Simulation summary

When TiVS2 (P-31m, #162) is calculated with r²SCAN, the volume is 14.1 Å³ per atom.
We ran HSEsol on a (10-10)-oriented Y3Ir2NiAl3 surface (P-62m, #189) (film 17.9 angstroms in thickness) (remark: doubtful: it includes the strain energy of another functional's geometry) and found that its surface energy is 1.73 J/m².
We ran r2SCAN+D3(BJ)-ATM on the (11-20) surface of CdHg3Te4 (R3m) (9.2 Å film) (remark: doubtful: the cells may differ in a second way, such as a distortion that only some of them made, so their differences needn't come from the stated change) and found that its ionization potential is 5.23 eV.
We ran r²SCAN on the (11-20) surface of SrPtPoO6 (P312) (8.1 Å film) (remark: doubtful: the cell isn't fully relaxed) and found that its surface energy is 1.38 J/m².
When palladium replacing nickel (next to 4 Co, 2 Fe, 2 Mn and 4 Ni) in MnFeCo2Ni4 (P-4m2, #115) (sublattice concentration 1/16) is calculated with r2SCAN+rVV10, the substitution energy is 0.15 eV.
We ran PBEsol+SOC on CsCrTe2 (R-3m) and found that its net moment is 0.75 μB per atom.
When α-PbO2-type GeO2 is calculated with PBEsol, the median energy of the optical transitions is 9.993 eV.
We ran r²SCAN on Zr4Pd4In2BiSb (I-4, #82) and found that its energy of formation is -0.77 eV per atom.
We ran HSE06 on a (100)-oriented Fe4Pt4Ni surface (I4/mmm, #139) (film 16.1 angstroms in thickness) (remark: doubtful: it includes the strain energy of another functional's geometry) and found that its surface energy is 2.08 J/m².
We ran HISS on a (11-20)-oriented RuNi3Cu2 surface (P3m1, #156) (film 3.8 angstroms in thickness) (remark: doubtful: it includes the strain energy of another functional's geometry) and found that its surface energy is 1.58 J/m².
When gallium replacing zinc (next to 1 Ni and 2 Zn) in La2NiZn3 (Pmm2, #25) (sublattice concentration 1/12) is calculated with HSE06, the density of states within about 0.4 eV of the Fermi level is 0.644 states/eV per atom.
We ran MACE-MPA-0+D3(BJ) (machine-learned potential) on GaAl4N2P3 (I-4m2, #119) and found that its elastic constant C44 is 69.73 GPa, its Poisson's ratio (Hill average) is 0.342, its Vickers hardness (empirical estimate) is 6.109 GPa, its longitudinal speed of sound in a polycrystal is 7.236 km/s, its transverse speed of sound in a polycrystal is 3.545 km/s and its elastic Debye temperature is 476.4 K.
When W3MoSSe7 (Pm) is calculated with vdW-DF-cx, the theoretical widest gap near the Fermi level is 0.958 eV and the theoretical gap between filled and empty levels is 0.958 eV.
We ran LDA on a (100)-oriented Ca2MgS3 surface (Immm, #71) (film 11.6 angstroms in thickness) and found that its theoretical band gap is 1.70 eV.
When Hf12CoPt3 (Fm-3, #202) is calculated with BEEF-vdW, the density of states within about 0.4 eV of the Fermi level is 1.164 states/eV per atom and the energy of mixing from Hf3Pt and Hf3Co in the Pm-3n structure is 0.861 meV/atom.
When neutral antisite palladium on the silver sublattice (8-fold site) in PdAgO3 (Cmmm, #65) (30-atom host supercell) is calculated with r²SCAN, the mean outward shift of the defect site's first shell of neighbours is -0.077 Å and the largest shift of a host atom is 0.181 Å.